Simulation summary

tetragonal Ba2Ca4P2SbAs [I4mm] by r2SCAN => cell volume per atom 37.5 A^3/atom
monoclinic Cd5S4Se [Cm] by Stillinger-Weber (force field) => cell volume per atom 25.4 A^3/atom
rhombohedral VFe4AlSi2 [R-3m], -2.25% biaxial strain in the (10-10) plane by vdW-DF3-opt2 => cell volume per atom 10.5 A^3/atom
ZnInAlS4 [I-4], +3% biaxial strain in the (100) plane by OFR2 => cell volume per atom 22.7 A^3/atom